Calculated properties

Compound & Symmetry & System & Functional & Result \\
\hline
Ni$_3$Si$_2$ & Cmcm & (100) surface plane & BEEF-vdW, on RPBE's structures & adsorption energy of H by BEEF-vdW -0.47 eV; adsorption energy of S by BEEF-vdW -1.78 eV; adsorption energy of H less that of S by BEEF-vdW 1.31 eV \\
Cd4Te6O13Cl6 & P-1 & interstitial Cu & the study of a defect in DD-RSH-CAM (with r²SCAN+rVV10's lattice and size correction) & defect's donor level by DD-RSH-CAM, below the conduction-band bottom 1.90 eV; defect's acceptor level by DD-RSH-CAM, above the valence-band top 3.93 eV; defect's deepest level by DD-RSH-CAM, from the nearer band edge 2.29 eV \\